r²SCAN-D4/SMD//B3LYP-D4 predicts that the aqueous cleavage of the In-O bond of InF2(H2O)-OIn(OH)2(H2O) (a cluster model of In2O3) by H2O2 (keeping its O-O bond) (3 further explicit waters, etchant at 1 mol/L, a path on which the metal first binds the new group) (remark: this method missed its lab check; the change with temperature is unreliable; a structure keeps a stray imaginary mode; the metal has fewer neighbors than in many solids, so may react far more easily than its film; the metal may hold too few waters; ωB97M-V's barriers on metals are below measured ones; forms with a further bridge, which can be much lower, were left out) has a log10 k (Eyring, per bond, k in s⁻¹, 80 °C, 1 M etchant) of 6.7.

r²SCAN-D4/SMD//B3LYP-D4 gives the wet-chemical step in which aqueous HF2⁻ breaks the Si-Br bond on post-halogen-etch silicon (modeled as the cluster Si(SiH3)3-Br) (2 further explicit waters, etchant at 1 mol/L, associative path) (remark: this method missed its lab check; the change with temperature is unreliable; rough, as its top isn't a saddle) a log10 k (Eyring, per bond, k in s⁻¹, 80 °C, 1 M etchant) of 7.2.

DLPNO-CCSD(T)/CBS//B3LYP-D4 plus ωB97M-V/SMD solvation gives Si–N bond cleavage by HF at SiF2-NH in the SiF2NH(SiH2NH) ring (silicon nitride cluster model) in aqueous solution (3 further explicit waters, etchant at 1 mol/L, associative path) (remark: this method missed its lab check; the change with temperature is unreliable; ωB97M-V's Si-N barriers are far below those from measured etch rates) a log10 k (Eyring, per bond, k in s⁻¹, 80 °C, 1 M etchant) of 5.7.

PBE0-D3(BJ)/SMD//B3LYP-D4 predicts that water-induced Si–Si bond scission in the Si(SiH3)(OH)2-SiH3 cluster model of silicon in aqueous solution (no further explicit waters, etchant at 1 mol/L, direct path with no adduct) (remark: this method missed its lab check; the change with temperature is unreliable) has a log10 of the Eyring rate constant per bond (s⁻¹) in pure water at 80 °C of -8.3 and a log10 of the Eyring rate constant per bond (s⁻¹) in pure water at 160 °C of -5.2.

PBE0-D3(BJ)/SMD//B3LYP-D4 gives the aqueous-phase hydrolysis of the Sc-N linkage by water in the ScF2(H2O)-NHSc(OH)2(H2O) cluster representing ScN (3 further explicit waters, in pure water, hydrolysis) (remark: this method missed its lab check; the change with temperature is unreliable; the metal has fewer neighbors than in many solids, so may react far more easily than its film; the metal may hold too few waters; ωB97M-V's barriers on metals are below measured ones; forms with a further bridge, which can be much lower, were left out) a log10 of the Eyring rate constant per bond (s⁻¹) in pure water at 80 °C of 6.0 and a log10 of the Eyring rate constant per bond (s⁻¹) in pure water at 160 °C of 7.4.

LC-ωPBE-D3(BJ)/SMD//B3LYP-D4 gives the aqueous cleavage of the Mo-N bond of MoO2(OH)-NHMoO2OH (a cluster model of the oxidised surface of a nitride of Mo) by F⁻ (3 further explicit waters, etchant at 1 mol/L, a path on which the metal first binds the new group) (remark: this method missed its lab check; the change with temperature is unreliable; the metal has fewer neighbors than in many solids, so may react far more easily than its film; the metal may hold too few waters; ωB97M-V's barriers on metals are below measured ones; forms with a further bridge, which can be much lower, were left out) a log10 k (Eyring, per bond, k in s⁻¹, 80 °C, 1 M etchant) of 9.2.

r²SCAN-D4/SMD//B3LYP-D4 gives H3O⁺-mediated Ge–Si bond hydrolysis in GeH(SiH3)2–SiH3 (SiGe cluster model) in aqueous solution (3 further explicit waters, etchant at 1 mol/L, direct path with no adduct) (remark: this method missed its lab check; the change with temperature is unreliable; ωB97M-V's barriers for Ge and SiGe are far above those from measured etch rates) a log10 k (Eyring, per bond, k in s⁻¹, 80 °C, 1 M etchant) of -17.6 and a log10 k (Eyring, per bond, k in s⁻¹, 160 °C, 1 M etchant) of -13.6.

LC-ωPBE-D3(BJ)/SMD//B3LYP-D4 gives aqueous HCl-assisted H2O2 oxidation of the Si-H bond of SiH2(GeH3)-H, a cluster model for SiGe (3 further explicit waters, etchant at 1 mol/L, its parts already together, one-step oxidation) (remark: this method missed its lab check; the change with temperature is unreliable) a log10 of the per-bond transition state theory rate in s⁻¹ at 80 °C with 1 M preformed etchant complex of -12.7.

LC-ωPBE-D3(BJ)/SMD//B3LYP-D4 gives the aqueous-phase hydrolysis of the Ge-Si linkage by water in the GeH2(SiH3)-SiH3 cluster representing SiGe (4 further explicit waters, in pure water, direct path with no adduct) (remark: this method missed its lab check; the change with temperature is unreliable; a structure keeps a stray imaginary mode; ωB97M-V's barriers for Ge and SiGe are far above those from measured etch rates) a log10 of the Eyring rate constant per bond (s⁻¹) in pure water at 80 °C of -19.2 and a log10 of the Eyring rate constant per bond (s⁻¹) in pure water at 160 °C of -14.6.

ωB97M-V/C-PCM//B3LYP-D4 predicts that the oxidation of Ge(SiH3)2(OH)-GeH3 (a cluster analogue of SiGe) at its Ge-Ge linkage by H2O2 in aqueous media (3 further explicit waters, etchant at 1 mol/L, one-step oxidation) (remark: this method missed its lab check; ωB97M-V's barriers for Ge and SiGe are far above those from measured etch rates) has a log10 k (Eyring, per bond, k in s⁻¹, 25 °C, 1 M etchant) of -13.0.

LC-ωPBE-D3(BJ)/SMD//B3LYP-D4 predicts that the aqueous cleavage of the Si-O bond of SiF-O at a corner of the cube Si8O12, whose other corners bear H (a cluster model of SiO2) by OH⁻ (3 further explicit waters, etchant at 1 mol/L, associative path) (remark: this method missed its lab check; the change with temperature is unreliable) has a log10 k (Eyring, per bond, k in s⁻¹, 80 °C, 1 M etchant) of 2.2.

PBE0-D3(BJ)/SMD//B3LYP-D4 gives the aqueous cleavage of the Ti-O bond of TiF3-OTi(OH)3 (a cluster model of TiO2) by water (3 further explicit waters, in pure water, hydrolysis) (remark: this method missed its lab check; the change with temperature is unreliable; the metal has fewer neighbors than in many solids, so may react far more easily than its film; the metal may hold too few waters; ωB97M-V's barriers on metals are below measured ones; forms with a further bridge, which can be much lower, were left out) a log10 of the Eyring rate constant per bond (s⁻¹) in pure water at 80 °C of 5.9 and a log10 of the Eyring rate constant per bond (s⁻¹) in pure water at 160 °C of 7.1.

LC-ωPBE-D3(BJ)/SMD//B3LYP-D4 gives the aqueous cleavage of the Al-O bond of Al(OH)2(H2O)-OSi(OH)3 (a cluster model of a silicate of Al) by water (helped by NH3) (3 further explicit waters, etchant at 1 mol/L, hydrolysis) (remark: this method missed its lab check; the change with temperature is unreliable; the metal has fewer neighbors than in many solids, so may react far more easily than its film; the metal may hold too few waters; ωB97M-V's barriers on metals are below measured ones; forms with a further bridge, which can be much lower, were left out) a log10 k (Eyring, per bond, k in s⁻¹, 80 °C, 1 M etchant) of 2.4.

r²SCAN-D4/SMD//B3LYP-D4 predicts that H3PO4-induced splitting of Al(OH)2(H2O)-AsH2 (AlAs model cluster) at its Al–As bond under aqueous conditions (3 further explicit waters, etchant at 1 mol/L, a path on which the metal first binds the new group) (remark: this method missed its lab check; the change with temperature is unreliable; the metal has fewer neighbors than in many solids, so may react far more easily than its film; the metal may hold too few waters; ωB97M-V's barriers on metals are below measured ones) has a log10 k (Eyring, per bond, k in s⁻¹, 80 °C, 1 M etchant) of 6.9 and a log10 k (Eyring, per bond, k in s⁻¹, 160 °C, 1 M etchant) of 7.8.

PBE0-D3(BJ)/SMD//B3LYP-D4 predicts that H2SO5 oxidation of the Ge–Ge linkage of GeH2(OH)-GeH3 (a molecular model of germanium) in water (3 further explicit waters, etchant at 1 mol/L, its parts already together, multistep oxidation) (remark: this method missed its lab check; the change with temperature is unreliable; B3LYP-D4 and ωB97M-V disagree, so the saddle may be misplaced; ωB97M-V's barriers for Ge and SiGe are far above those from measured etch rates) has a log10 of the per-bond transition state theory rate in s⁻¹ at 80 °C with 1 M preformed etchant complex of -2.4 and a log10 of the per-bond transition state theory rate in s⁻¹ at 130 °C with 1 M preformed etchant complex of -1.6.

ωB97M-V/C-PCM//B3LYP-D4 predicts that the aqueous WO2(OH)-OWO2OH + F⁻ reaction (W–O cleavage, WO3 cluster model) (4 further explicit waters, etchant at 1 mol/L, a path on which the metal first binds the new group) (remark: this method missed its lab check; the change with temperature is unreliable; the metal has fewer neighbors than in many solids, so may react far more easily than its film; the metal may hold too few waters; ωB97M-V's barriers on metals are below measured ones; forms with a further bridge, which can be much lower, were left out) has a log10 k (Eyring, per bond, k in s⁻¹, 80 °C, 1 M etchant) of 4.5.

LC-ωPBE-D3(BJ)/SMD//B3LYP-D4 predicts that H3PO4-induced splitting of Ti(OH)3-OTi(OH)3 (TiO2 model cluster) at its Ti–O bond under aqueous conditions (no further explicit waters, etchant at 1 mol/L, a path on which the metal first binds the new group) (remark: this method missed its lab check; the change with temperature is unreliable; the metal has fewer neighbors than in many solids, so may react far more easily than its film; the metal may hold too few waters; ωB97M-V's barriers on metals are below measured ones; forms with a further bridge, which can be much lower, were left out) has a log10 k (Eyring, per bond, k in s⁻¹, 80 °C, 1 M etchant) of 5.1 and a log10 k (Eyring, per bond, k in s⁻¹, 160 °C, 1 M etchant) of 6.4.

r²SCAN-D4/SMD//B3LYP-D4 predicts that the aqueous cleavage of the Si-C bond of SiF3-CH2OH (a cluster model of a low-k film, as made or after a plasma) by HF2⁻ (3 further explicit waters, etchant at 1 mol/L, associative path) (remark: this method missed its lab check; the change with temperature is unreliable) has a log10 k (Eyring, per bond, k in s⁻¹, 80 °C, 1 M etchant) of -1.3.

PBE0-D3(BJ)/SMD//B3LYP-D4 gives H3O⁺-assisted cleavage of the Si–Ge bond by HF in water for the SiH2(OH)-GeH3 cluster model of SiGe (3 further explicit waters, etchant at 1 mol/L, its parts already together, associative path) (remark: this method missed its lab check; the change with temperature is unreliable; ωB97M-V's barriers for Ge and SiGe are far above those from measured etch rates) a log10 of the per-bond transition state theory rate in s⁻¹ at 80 °C with 1 M preformed etchant complex of -1.7.

LC-ωPBE-D3(BJ)/SMD//B3LYP-D4 predicts that the HF2⁻-induced splitting of the Si–N bond of the water-solvated silicon nitride cluster Si(NH2)3-NH2 (6 further explicit waters, etchant at 1 mol/L, associative path) (remark: this method missed its lab check; the change with temperature is unreliable; ωB97M-V's Si-N barriers are far below those from measured etch rates) has a log10 k (Eyring, per bond, k in s⁻¹, 80 °C, 1 M etchant) of 8.8.

LC-ωPBE-D3(BJ)/SMD//B3LYP-D4 gives aqueous Si–N hydrolysis of the SiF3-N(SiH3)2 cluster model of SiN_x with water as the attacking species (4 further explicit waters, in pure water, associative path) (remark: this method missed its lab check; the change with temperature is unreliable; ωB97M-V's Si-N barriers are far below those from measured etch rates) a log10 of the Eyring rate constant per bond (s⁻¹) in pure water at 80 °C of 6.4 and a log10 of the Eyring rate constant per bond (s⁻¹) in pure water at 160 °C of 6.0.

r²SCAN-D4/SMD//B3LYP-D4 predicts that the aqueous cleavage of the Si-Ge bond of Si(GeH3)2(OH)-GeH3 (a cluster model of SiGe) by acid hydrolysis with H3O⁺ (3 further explicit waters, etchant at 1 mol/L, direct path with no adduct) (remark: this method missed its lab check; the change with temperature is unreliable; probably too high, as the hydronium must stay beside the bond; ωB97M-V's barriers for Ge and SiGe are far above those from measured etch rates) has a log10 k (Eyring, per bond, k in s⁻¹, 80 °C, 1 M etchant) of -9.4 and a log10 k (Eyring, per bond, k in s⁻¹, 160 °C, 1 M etchant) of -7.3.

r²SCAN-D4/SMD//B3LYP-D4 gives the aqueous cleavage of the Ge-Ge bond of GeH3-GeH3 (a cluster model of germanium) by water (helped by NH3) (3 further explicit waters, etchant at 1 mol/L, direct path with no adduct) (remark: this method missed its lab check; the change with temperature is unreliable; ωB97M-V's barriers for Ge and SiGe are far above those from measured etch rates) a log10 k (Eyring, per bond, k in s⁻¹, 80 °C, 1 M etchant) of -6.2.

LC-ωPBE-D3(BJ)/SMD//B3LYP-D4 gives the aqueous cleavage of the Al-N bond of Al(OH)F(H2O)-NHAl(OH)2(H2O) (a cluster model of AlN) by HF2⁻ (3 further explicit waters, etchant at 1 mol/L, a path on which the metal first binds the new group) (remark: this method missed its lab check; the change with temperature is unreliable; rough, as its top isn't a saddle; the metal has fewer neighbors than in many solids, so may react far more easily than its film; the metal may hold too few waters; ωB97M-V's barriers on metals are below measured ones; forms with a further bridge, which can be much lower, were left out) a log10 k (Eyring, per bond, k in s⁻¹, 80 °C, 1 M etchant) of 6.3.

ωB97M-V/C-PCM//B3LYP-D4 predicts that Ge(OH)F2-OSiH3 + H2O (aqueous Ge–O cleavage, SiGe oxide cluster model) (3 further explicit waters, in pure water, associative path) (remark: this method missed its lab check; the change with temperature is unreliable) has a log10 of the Eyring rate constant per bond (s⁻¹) in pure water at 80 °C of 8.2 and a log10 of the Eyring rate constant per bond (s⁻¹) in pure water at 160 °C of 7.5.

LC-ωPBE-D3(BJ)/SMD//B3LYP-D4 gives the aqueous cleavage of the Si-Sn bond of SiH2(OH)-SnH3 (a cluster model of SiGeSn) by F⁻ (3 further explicit waters, etchant at 1 mol/L, associative path) (remark: this method missed its lab check; the change with temperature is unreliable; rough, as its top isn't a saddle) a log10 k (Eyring, per bond, k in s⁻¹, 80 °C, 1 M etchant) of 5.1.

LC-ωPBE-D3(BJ)/SMD//B3LYP-D4 predicts that the aqueous cleavage of the Ge-O bond of GeH(GeH3)2-OH (a cluster model of germanium) by F⁻ (3 further explicit waters, etchant at 1 mol/L, associative path) (remark: this method missed its lab check; the change with temperature is unreliable) has a log10 k (Eyring, per bond, k in s⁻¹, 80 °C, 1 M etchant) of -2.2.

r²SCAN-D4/SMD//B3LYP-D4 predicts that the aqueous oxidation of the Si-Ge bond of Si(OH)3-Ge(SiH3)3 (a cluster model of SiGe) by H2O2 (3 further explicit waters, etchant at 1 mol/L, multistep oxidation) (remark: this method missed its lab check; the change with temperature is unreliable; ωB97M-V's barriers for Ge and SiGe are far above those from measured etch rates) has a log10 k (Eyring, per bond, k in s⁻¹, 80 °C, 1 M etchant) of 3.2.

ωB97M-V/SMD//B3LYP-D4 predicts that the wet-etch step in which H3PO4(aq) cleaves the Ga-O bond of Ga(OH)2(H2O)-OIn(OH)2(H2O) (a cluster standing in for IGZO, ITO or another oxide of In, Ga, Zn or Sn) (3 further explicit waters, etchant at 1 mol/L, a path on which the metal first binds the new group) (remark: this method missed its lab check; the change with temperature is unreliable; the metal has fewer neighbors than in many solids, so may react far more easily than its film; the metal may hold too few waters; ωB97M-V's barriers on metals are below measured ones; forms with a further bridge, which can be much lower, were left out) has a log10 k (Eyring, per bond, k in s⁻¹, 80 °C, 1 M etchant) of 6.1 and a log10 k (Eyring, per bond, k in s⁻¹, 160 °C, 1 M etchant) of 7.5.

r²SCAN-D4/SMD//B3LYP-D4 gives the aqueous NbO(OH)2-ONbO(OH)2 + H2O2 reaction (Nb–O cleaved, etchant O–O bond preserved, Nb2O5 cluster model) (3 further explicit waters, etchant at 1 mol/L, a path on which the metal first binds the new group) (remark: this method missed its lab check; the change with temperature is unreliable; another path, with a much lower barrier, may be taken instead; rough, as its top isn't a saddle; the metal has fewer neighbors than in many solids, so may react far more easily than its film; the metal may hold too few waters; ωB97M-V's barriers on metals are below measured ones; forms with a further bridge, which can be much lower, were left out) a log10 k (Eyring, per bond, k in s⁻¹, 80 °C, 1 M etchant) of 7.8.

LC-ωPBE-D3(BJ)/SMD//B3LYP-D4 predicts that the aqueous cleavage of the Si-Si bond of SiH2-SiH2 in the ring SiH2(SiH2)4 (a cluster model of amorphous silicon) by water (3 further explicit waters, in pure water, direct path with no adduct) (remark: this method missed its lab check; the change with temperature is unreliable) has a log10 of the Eyring rate constant per bond (s⁻¹) in pure water at 80 °C of -7.1 and a log10 of the Eyring rate constant per bond (s⁻¹) in pure water at 160 °C of -5.0.

ωB97M-V/C-PCM//B3LYP-D4 predicts that aqueous W–N bond cleavage by HF and H3O⁺ in the WO2(OH)-NHWO2OH cluster model of an oxidized tungsten nitride surface (3 further explicit waters, etchant at 1 mol/L, its parts already together, a path on which the metal first binds the new group) (remark: this method missed its lab check; the change with temperature is unreliable; the metal has fewer neighbors than in many solids, so may react far more easily than its film; the metal may hold too few waters; ωB97M-V's barriers on metals are below measured ones; forms with a further bridge, which can be much lower, were left out) has a log10 of the per-bond transition state theory rate in s⁻¹ at 80 °C with 1 M preformed etchant complex of 9.2.